Relaxed structures from a DFT study of interstitial Mg at the perfect basal screw dislocation in AlN (P63mc)

They can include metastable forms and reference structures, such as a clean host or a free molecule. Learned potentials proposed many of the starting structures, and made any amorphous part.

The defect in the dipole's cell (Al288MgN288, charge +1, net moment 1 μB), relaxed in r2SCAN:
577
Lattice="16.2484 -14.9327 1.5532 16.1962 14.9327 -1.5536 0 0 12.4276" pbc="T T T"
N 22.72 7.217 -0.614
Al 10.141 7.743 -0.637
Al 22.711 5.332 -0.522
N 11.936 7.165 -0.457
Al 20.927 7.792 -0.465
Al 11.958 10.209 -0.468
N 20.925 4.717 -0.375
Al 11.947 5.272 -0.404
N 17.339 7.175 -0.369
Al 15.545 7.757 -0.368
N 15.552 9.649 -0.366
N 20.936 9.685 -0.444
Al 17.342 10.252 -0.353
N 15.545 4.681 -0.296
Al 17.335 5.281 -0.305
N 17.347 12.147 -0.276
Al 15.561 12.734 -0.251
N 11.928 2.194 -0.18
N 17.324 2.195 -0.152
Al 15.532 2.786 -0.156
Al 20.9 2.827 -0.248
Al 17.339 0.298 0.045
Al 22.685 0.367 0.036
N 15.557 -0.297 0.092
N 20.952 -0.296 0.065
Al 11.957 0.291 0.147
Al 15.549 -2.196 0.243
Mg 25.391 0.25 0.164
N 3.774 2.206 0.19
Al 20.942 -2.202 0.289
Al 29.079 2.802 0.295
N 11.96 -2.794 0.358
N 10.2 -0.301 0.351
Al 22.744 -4.682 0.537
N 22.734 -2.767 0.456
Al 10.176 -2.186 0.512
Al 7.441 2.793 0.507
N 25.409 2.304 0.635
N 7.438 4.693 0.563
N 10.159 -5.258 0.658
Al 25.436 5.3 0.736
N 26.402 -5.296 0.876
Al 9.225 5.271 0.933
N 9.216 7.177 0.91
Al 23.638 7.795 0.916
Al 6.535 -4.653 0.954
N 6.525 -2.756 0.977
Al 26.459 -2.211 1.032
N 23.633 4.73 1.012
Al 23.659 2.836 1.085
N 20.029 7.192 1.104
Al 12.854 7.738 1.102
N 12.866 9.622 1.09
Al 20.031 10.265 1.127
N 28.226 -2.843 1.204
Al 4.736 -2.188 1.187
N 9.178 2.196 1.222
N 12.851 4.686 1.18
Al 14.647 5.269 1.243
Al 20.022 5.301 1.181
N 14.646 7.161 1.185
Al 18.234 7.772 1.179
N 18.239 9.665 1.193
Al 14.657 10.231 1.188
Al 6.484 0.333 1.314
N 20.006 2.198 1.332
N 18.236 4.691 1.256
N 14.676 12.123 1.282
Al 18.24 12.742 1.289
N 4.724 -0.291 1.388
N 14.628 2.193 1.414
Al 12.84 2.791 1.359
Al 18.218 2.795 1.38
N 26.608 -0.416 1.467
N 31.82 -0.301 1.476
Al 1.145 0.304 1.486
Al 28.269 0.283 1.506
N 18.253 -0.299 1.616
Al 14.648 0.293 1.628
Al 20.031 0.307 1.588
N 14.665 -12.734 1.731
Al 18.239 -12.134 1.719
N 12.872 -0.3 1.717
N 23.788 -0.295 1.719
N 14.654 -2.79 1.816
N 20.028 -2.795 1.839
Al 18.238 -2.201 1.78
N 28.163 2.197 1.844
Al 4.681 2.809 1.783
N 18.248 -10.237 1.854
Al 14.662 -9.65 1.899
Al 20.04 -9.647 1.919
N 14.653 -7.756 1.936
Al 18.242 -7.171 1.92
N 18.245 -5.275 1.893
Al 14.651 -4.686 1.916
Al 20.035 -4.695 1.936
Al 12.863 -2.197 1.881
Al 9.222 0.28 1.896
N 6.439 2.19 1.935
N 12.871 -10.237 2.002
N 20.039 -7.755 1.986
Al 12.859 -7.163 2.031
N 12.861 -5.272 2.022
Al 23.692 -2.223 2.007
N 23.664 -5.3 2.111
N 9.237 -2.767 2.115
Al 26.386 2.833 2.124
Al 6.5 5.268 2.105
N 9.231 -7.736 2.245
Al 23.66 -7.198 2.181
Al 9.247 -4.666 2.225
N 26.37 4.714 2.258
Al 25.458 -4.743 2.392
N 7.451 -5.24 2.487
N 25.437 -2.865 2.464
Al 7.457 -2.176 2.519
N 10.156 4.692 2.536
N 22.724 7.195 2.492
Al 10.138 7.758 2.478
Al 22.723 5.302 2.572
Al 20.932 7.785 2.642
Al 11.98 10.182 2.639
N 3.832 -2.774 2.741
N 7.504 -0.279 2.724
N 22.679 2.171 2.698
N 20.932 4.701 2.73
Al 11.945 5.278 2.705
N 11.932 7.177 2.653
N 17.337 7.174 2.738
Al 15.544 7.755 2.74
N 15.55 9.647 2.745
N 20.939 9.679 2.664
Al 29.15 -2.212 2.782
Al 25.542 0.272 2.825
Al 10.152 2.802 2.763
Al 20.911 2.806 2.847
N 15.544 4.681 2.813
Al 17.334 5.28 2.802
Al 17.341 10.251 2.755
N 17.345 12.145 2.834
N 11.928 2.196 2.928
Al 15.558 12.731 2.86
N 2.041 -0.292 3.015
N 29.195 -0.325 3.015
Al 3.817 0.317 2.992
N 17.32 2.192 2.952
Al 15.53 2.786 2.951
Al 17.335 0.295 3.145
Al 22.725 0.3 3.13
Al 30.935 0.296 3.06
N 15.554 -0.299 3.196
N 20.959 -0.315 3.17
N 17.349 -12.731 3.256
Al 15.562 -12.137 3.298
N 17.343 -2.792 3.345
Al 15.55 -2.198 3.349
Al 11.957 0.293 3.255
N 3.778 2.208 3.3
N 15.558 -10.243 3.437
Al 17.35 -9.651 3.419
Al 17.342 -4.689 3.439
Al 20.925 -2.219 3.381
Al 29.064 2.778 3.406
N 20.951 -10.225 3.475
N 17.345 -7.756 3.471
Al 15.549 -7.171 3.488
N 15.552 -5.276 3.471
N 20.94 -5.293 3.509
N 11.959 -2.797 3.466
N 22.701 -2.837 3.517
N 10.201 -0.3 3.458
Al 11.965 -9.648 3.588
N 11.949 -7.754 3.596
Al 20.941 -7.188 3.554
Al 11.955 -4.689 3.582
Al 22.728 -4.73 3.621
Al 10.177 -2.185 3.62
Al 7.441 2.795 3.615
N 22.747 -7.76 3.724
N 25.407 2.118 3.65
N 7.439 4.696 3.671
Al 10.152 -7.163 3.776
N 10.159 -5.264 3.768
Al 25.439 5.268 3.836
Al 26.5 -2.369 3.942
N 26.395 -5.258 3.996
Al 9.225 5.278 4.042
N 9.214 7.188 4.018
Al 23.641 7.787 4.016
Al 6.536 -4.654 4.061
N 6.526 -2.757 4.086
N 26.564 -0.502 4.149
Al 23.651 2.776 4.149
N 23.644 4.677 4.109
N 20.027 7.186 4.208
Al 12.852 7.742 4.218
N 12.862 9.628 4.213
Al 20.03 10.263 4.233
N 28.249 -2.873 4.295
Al 4.737 -2.188 4.296
N 9.178 2.197 4.329
N 12.849 4.692 4.288
Al 20.021 5.294 4.28
N 14.643 7.164 4.295
Al 18.233 7.77 4.285
N 18.239 9.664 4.302
Al 14.655 10.232 4.299
Al 6.485 0.334 4.423
N 20.001 2.188 4.427
N 18.234 4.688 4.361
Al 14.646 5.271 4.352
N 14.657 12.125 4.392
Al 18.237 12.742 4.398
N 4.726 -0.291 4.499
N 14.628 2.194 4.522
Al 12.839 2.794 4.467
Al 18.215 2.792 4.481
N 31.815 -0.306 4.594
Al 28.223 0.241 4.554
Al 1.142 0.302 4.599
N 18.237 -0.306 4.714
Al 14.648 0.293 4.734
Al 20.01 0.296 4.675
N 14.663 -12.737 4.843
Al 18.242 -12.135 4.831
N 23.689 -0.431 4.816
N 12.872 -0.3 4.823
N 14.653 -2.793 4.922
N 20.033 -2.803 4.95
Al 18.238 -2.205 4.886
N 28.116 2.138 4.948
Al 4.683 2.81 4.893
N 18.249 -10.238 4.965
Al 14.655 -9.66 5.01
Al 20.04 -9.649 5.03
N 14.647 -7.764 5.045
Al 18.241 -7.172 5.03
N 18.243 -5.277 5.002
Al 14.65 -4.689 5.024
Al 20.035 -4.702 5.045
Al 12.863 -2.196 4.987
Al 9.223 0.281 5.004
N 6.44 2.19 5.043
N 12.863 -10.261 5.118
N 20.038 -7.757 5.097
Al 12.852 -7.176 5.141
N 12.859 -5.282 5.13
Al 23.532 -2.344 5.095
N 23.672 -5.253 5.231
N 9.237 -2.767 5.221
Al 26.325 2.691 5.239
Al 6.502 5.273 5.212
Al 23.665 -7.177 5.295
Al 9.247 -4.665 5.33
N 9.232 -7.763 5.352
N 26.337 4.614 5.357
Al 25.459 -4.684 5.515
N 25.431 -2.693 5.549
Al 25.446 -0.669 5.485
N 7.454 -5.247 5.59
Al 7.457 -2.175 5.626
N 10.155 4.693 5.641
N 22.723 7.191 5.585
Al 10.131 7.775 5.586
Al 22.715 5.301 5.657
Al 20.931 7.783 5.744
N 3.829 -2.775 5.848
N 7.506 -0.279 5.832
N 22.682 2.171 5.791
N 20.928 4.696 5.831
Al 11.942 5.284 5.814
N 11.924 7.186 5.762
N 17.336 7.174 5.845
Al 15.542 7.758 5.849
N 20.939 9.677 5.769
Al 11.964 10.206 5.756
Al 29.123 -2.228 5.892
Al 10.152 2.804 5.869
Al 20.899 2.802 5.937
N 15.544 4.682 5.92
Al 17.334 5.28 5.908
N 15.546 9.652 5.855
Al 17.338 10.252 5.863
N 17.334 12.148 5.94
N 11.927 2.196 6.034
Al 15.545 12.733 5.967
N 2.037 -0.294 6.126
N 29.127 -0.339 6.093
Al 3.814 0.316 6.101
N 17.324 2.191 6.059
Al 15.532 2.786 6.058
Al 22.649 0.297 6.188
Al 30.89 0.286 6.155
N 15.553 -0.3 6.302
N 20.898 -0.318 6.256
Al 17.334 0.293 6.251
N 17.345 -12.733 6.366
Al 15.555 -12.143 6.408
Al 11.958 0.293 6.362
N 3.775 2.207 6.407
N 15.556 -10.249 6.547
Al 17.347 -9.652 6.527
Al 17.342 -4.689 6.547
N 17.343 -2.791 6.454
Al 15.549 -2.198 6.455
Al 20.915 -2.217 6.508
Al 29.033 2.776 6.504
N 20.953 -10.223 6.584
N 17.343 -7.758 6.58
Al 15.547 -7.173 6.594
N 15.551 -5.278 6.578
N 20.94 -5.291 6.62
N 11.96 -2.796 6.571
N 10.202 -0.301 6.565
Al 11.935 -9.681 6.691
N 11.934 -7.778 6.704
Al 20.941 -7.186 6.664
Al 11.954 -4.686 6.686
N 22.702 -2.839 6.689
Al 10.177 -2.185 6.726
Al 7.441 2.795 6.722
N 22.749 -7.752 6.83
Al 22.727 -4.726 6.772
N 7.438 4.695 6.777
Al 10.148 -7.161 6.877
N 10.158 -5.265 6.87
Al 25.427 5.274 6.929
N 25.324 2.248 6.951
N 26.379 -5.227 7.098
N 26.448 -0.467 7.057
Al 9.224 5.278 7.146
N 9.214 7.186 7.122
Al 23.638 7.784 7.118
Al 6.536 -4.656 7.165
N 6.525 -2.759 7.191
N 23.614 4.734 7.218
Al 26.453 -2.324 7.264
Al 23.556 2.87 7.282
N 20.029 7.187 7.312
Al 12.847 7.751 7.328
N 12.853 9.64 7.319
Al 20.029 10.265 7.338
N 28.221 -2.838 7.421
Al 4.737 -2.188 7.401
N 9.177 2.195 7.435
N 12.85 4.689 7.392
Al 20.022 5.295 7.385
N 14.639 7.167 7.401
Al 18.234 7.771 7.39
N 18.239 9.665 7.406
Al 14.646 10.24 7.409
Al 6.485 0.334 7.529
N 20.013 2.196 7.539
N 18.236 4.689 7.467
Al 14.645 5.273 7.458
N 14.644 12.137 7.502
Al 18.234 12.743 7.501
N 4.726 -0.292 7.604
Al 28.15 0.26 7.628
N 14.63 2.193 7.629
Al 12.841 2.793 7.572
Al 18.219 2.794 7.589
N 31.784 -0.303 7.691
Al 1.122 0.301 7.702
Al 25.129 0.56 7.697
N 18.233 -0.301 7.826
N 23.512 -0.337 7.796
Al 14.649 0.293 7.842
Al 20.005 0.302 7.784
N 14.632 -12.745 7.943
Al 18.24 -12.135 7.938
N 12.873 -0.3 7.93
N 14.654 -2.791 8.029
Al 18.234 -2.201 7.998
Al 4.681 2.809 7.998
N 18.25 -10.238 8.072
Al 14.647 -9.661 8.112
Al 20.041 -9.646 8.139
N 14.643 -7.764 8.15
Al 18.242 -7.171 8.137
N 18.244 -5.275 8.11
Al 14.649 -4.687 8.129
N 20.026 -2.795 8.068
Al 12.863 -2.196 8.093
Al 9.223 0.28 8.109
N 6.439 2.189 8.148
N 28.077 2.167 8.052
N 12.85 -10.263 8.219
N 20.039 -7.753 8.208
Al 12.85 -7.172 8.238
N 12.858 -5.279 8.23
Al 20.034 -4.695 8.156
Al 23.644 -2.225 8.235
N 9.237 -2.767 8.326
Al 6.5 5.268 8.319
N 9.232 -7.759 8.447
Al 23.664 -7.177 8.412
N 23.671 -5.269 8.353
Al 9.246 -4.666 8.435
Al 26.347 2.87 8.426
N 26.352 4.733 8.472
N 7.453 -5.249 8.694
Al 25.458 -4.685 8.661
N 25.438 -2.763 8.739
Al 7.457 -2.176 8.731
N 10.156 4.688 8.746
N 22.72 7.214 8.698
Al 10.135 7.76 8.697
Al 22.706 5.333 8.783
N 7.505 -0.28 8.938
N 22.687 2.213 8.937
N 20.925 4.709 8.942
Al 11.944 5.277 8.92
N 11.929 7.173 8.869
Al 20.927 7.792 8.852
N 20.937 9.683 8.875
Al 11.947 10.227 8.863
N 3.827 -2.774 8.952
Al 29.107 -2.208 9.019
Al 10.152 2.8 8.975
N 15.545 4.682 9.025
Al 17.335 5.281 9.015
N 17.337 7.175 8.95
Al 15.543 7.76 8.954
N 15.548 9.653 8.957
Al 17.338 10.254 8.968
N 17.336 12.15 9.045
N 11.928 2.193 9.14
Al 20.893 2.818 9.063
Al 15.547 12.737 9.072
N 2.031 -0.292 9.224
N 29.061 -0.31 9.188
Al 3.81 0.315 9.203
N 17.327 2.194 9.168
Al 15.533 2.787 9.165
Al 22.632 0.335 9.319
Al 30.859 0.288 9.254
N 15.555 -0.298 9.412
N 20.902 -0.302 9.38
Al 17.336 0.297 9.364
N 17.334 -12.734 9.467
Al 15.543 -12.145 9.506
Al 11.958 0.291 9.468
N 3.772 2.205 9.51
N 15.552 -10.249 9.648
Al 17.344 -9.652 9.631
N 17.342 -2.787 9.564
Al 15.549 -2.196 9.563
Al 20.927 -2.204 9.614
Al 29.044 2.794 9.608
N 20.952 -10.226 9.69
N 17.342 -7.756 9.685
Al 15.546 -7.17 9.698
N 15.551 -5.275 9.683
N 20.953 -5.272 9.728
Al 17.342 -4.685 9.654
N 11.96 -2.796 9.677
N 10.202 -0.302 9.671
Al 11.954 -9.635 9.796
N 11.945 -7.747 9.808
Al 20.949 -7.174 9.772
Al 11.954 -4.687 9.791
N 22.726 -2.771 9.792
Al 10.177 -2.187 9.832
Al 7.44 2.789 9.827
N 22.746 -7.762 9.938
Al 22.74 -4.683 9.874
N 7.437 4.686 9.882
Al 10.147 -7.16 9.981
N 10.157 -5.262 9.975
Al 25.226 0.538 10.125
N 25.37 2.384 10.059
Al 25.429 5.311 10.06
N 26.389 -5.27 10.214
N 9.209 7.169 10.228
Al 23.635 7.797 10.233
Al 6.535 -4.656 10.271
N 6.525 -2.758 10.295
N 23.616 4.763 10.334
Al 9.221 5.268 10.252
Al 26.43 -2.177 10.388
Al 23.581 2.896 10.434
N 20.029 7.194 10.421
Al 12.85 7.749 10.427
N 12.86 9.637 10.414
Al 20.03 10.267 10.445
N 28.2 -2.819 10.53
Al 4.736 -2.188 10.506
N 9.178 2.193 10.542
N 12.853 4.683 10.497
Al 20.021 5.303 10.498
N 14.643 7.165 10.506
Al 18.233 7.773 10.497
N 18.239 9.666 10.512
Al 14.65 10.239 10.512
Al 6.484 0.332 10.635
N 18.235 4.693 10.575
Al 14.646 5.271 10.564
N 14.658 12.133 10.607
Al 18.238 12.744 10.606
N 4.723 -0.292 10.708
N 14.631 2.192 10.735
N 20.011 2.205 10.657
Al 12.841 2.789 10.678
Al 18.218 2.797 10.7
N 26.549 -0.374 10.811
N 31.784 -0.297 10.783
Al 1.124 0.303 10.8
Al 28.226 0.311 10.84
N 18.244 -0.297 10.94
Al 14.65 0.293 10.95
Al 20.015 0.312 10.91
N 14.631 -12.743 11.045
Al 18.238 -12.135 11.04
N 12.873 -0.3 11.038
N 23.68 -0.23 10.96
N 14.654 -2.788 11.136
Al 18.239 -2.198 11.105
Al 4.68 2.807 11.102
N 18.249 -10.237 11.175
Al 14.653 -9.652 11.216
Al 20.04 -9.644 11.242
Al 18.243 -7.168 11.242
N 18.247 -5.271 11.215
Al 14.651 -4.683 11.236
N 20.033 -2.787 11.174
Al 12.862 -2.197 11.2
Al 9.222 0.278 11.216
N 28.138 2.219 11.172
N 12.858 -10.243 11.315
N 14.648 -7.757 11.256
N 20.04 -7.75 11.31
Al 12.857 -7.158 11.347
N 12.86 -5.269 11.339
Al 20.038 -4.687 11.262
Al 23.678 -2.198 11.339
N 6.438 2.187 11.256
N 23.673 -5.269 11.449
N 9.237 -2.767 11.433
Al 6.498 5.263 11.421
Al 23.664 -7.177 11.512
Al 9.247 -4.666 11.543
Al 26.38 2.88 11.549
N 9.229 -7.73 11.56
N 26.373 4.759 11.581
Al 25.468 -4.684 11.75
N 7.45 -5.239 11.805
Al 7.456 -2.178 11.838
N 25.437 -2.779 11.851
N 10.156 4.687 11.854
N 7.504 -0.281 12.044
N 22.679 2.226 12.048
N 3.83 -2.772 12.059
Al 29.12 -2.203 12.119
Al 10.152 2.799 12.082
N 2.034 -0.29 12.326
N 29.162 -0.309 12.336
Al 3.812 0.315 12.309
Al 30.917 0.298 12.378
N 17.338 -12.732 12.571
Al 15.55 -12.14 12.609
Al 17.347 -9.65 12.736
N 17.342 -2.788 12.668
N 15.555 -10.244 12.751
N 20.949 -10.229 12.794
N 17.344 -7.755 12.79
Al 15.549 -7.167 12.805
N 15.552 -5.273 12.79
N 20.955 -5.273 12.831
Al 17.342 -4.685 12.76
Al 11.968 -9.628 12.905
N 11.953 -7.738 12.914
Al 20.949 -7.176 12.875
Al 11.955 -4.686 12.901
N 22.744 -7.771 13.038
Al 10.152 -7.156 13.095
